First-principles data

Q: What does r2SCAN+rVV10 give for monoclinic V$_{3}$WSe$_{8}$ in Cm?
A: The stiffness coefficient c$_{11}$ is 42.9 GPa, the stiffness coefficient c$_{12}$ is 13.4 GPa, the stiffness coefficient c$_{13}$ is 13.5 GPa, the stiffness coefficient c$_{22}$ is 159 GPa, the stiffness coefficient c$_{23}$ is 42.9 GPa and the stiffness coefficient c$_{33}$ is 152 GPa.